Simulation summary

With PBEsol, we obtain for TaW2 (space group #139) (on the lattice of TaNi2) a density of electronic states g(E) within roughly 0.2 eV on either side of the Fermi level of 0.477 states/eV per atom and a mean carrier speed at the Fermi energy of 8.262 10⁵ m/s.
Calculations on Bi (space group #141) with PBEsol yield a density of electronic states g(E) within roughly 0.2 eV on either side of the Fermi level of 0.526 states/eV per atom and a mean carrier speed at the Fermi energy of 14.76 10⁵ m/s.
Calculations on Ba2FeTaO6 (space group #123) with revTPSS (remark: not the ground state) yield a density of electronic states g(E) within roughly 0.2 eV on either side of the Fermi level of 0.223 states/eV per atom, a spin polarization ratio near the Fermi energy of -52.50 % and a largest on-site spin moment of 3.604 Bohr magnetons.
With PBEsol, we obtain for Ni4GeSn (space group #187) a density of electronic states g(E) within roughly 0.2 eV on either side of the Fermi level of 0.622 states/eV per atom.
With PBEsol, we obtain for CoAl (space group #166) (+1% biaxial strain in the (0001) plane) a density of electronic states g(E) within roughly 0.2 eV on either side of the Fermi level of 0.872 states/eV per atom, a mean carrier speed at the Fermi energy of 3.539 10⁵ m/s, a spin polarization ratio near the Fermi energy of -28.37 %, a largest on-site spin moment of 0.642 Bohr magnetons, a total energy per atom referenced to zero strain of 2.014 meV atom⁻¹ and an average of the two in-plane principal stresses (tension taken as positive) of 2.923 GPa.
Calculations on an atomically thin sheet of In2Te3 with r²SCAN yield a density of electronic states g(E) within roughly 0.2 eV on either side of the Fermi level of 0.280 states/eV per atom.
Calculations on Si3C2 (space group #160) (-3% biaxial strain in the (0001) plane) with GFN1-xTB (tight binding) yield a density of electronic states g(E) within roughly 0.2 eV on either side of the Fermi level of 0.171 states/eV per atom.
Calculations on MnFe2CoNi2 (space group #10) (+0.8% uniaxial strain along [010]) with PBE yield a density of electronic states g(E) within roughly 0.2 eV on either side of the Fermi level of 0.705 states/eV per atom, a spin polarization ratio near the Fermi energy of -44.61 %, a largest on-site spin moment of 3.206 Bohr magnetons, a total energy per atom referenced to zero strain of 0.319 meV atom⁻¹ and a uniaxial stress σ (positive in tension) of 1.095 GPa.
With PBE, we obtain for MnFe3 (space group #65) a density of electronic states g(E) within roughly 0.2 eV on either side of the Fermi level of 1.652 states/eV per atom and a mean carrier speed at the Fermi energy of 2.960 10⁵ m/s.
With r²SCAN, we obtain for Al2AsN (space group #123) (-4.5% uniaxial strain along [100], other dimensions held) a density of electronic states g(E) within roughly 0.2 eV on either side of the Fermi level of 0.102 states/eV per atom, a total energy per atom referenced to zero strain of 25.38 meV atom⁻¹ and a uniaxial stress σ (positive in tension) of -14.47 GPa.
Calculations on Pt3Al (space group Pm-3m) with r2SCAN+rVV10 yield a density of electronic states g(E) within roughly 0.2 eV on either side of the Fermi level of 0.633 states/eV per atom and a mean carrier speed at the Fermi energy of 4.018 10⁵ m/s.
Calculations on ReSSe (space group R3m) with LDA yield a density of electronic states g(E) within roughly 0.2 eV on either side of the Fermi level of 0.648 states/eV per atom and a mean carrier speed at the Fermi energy of 3.706 10⁵ m/s.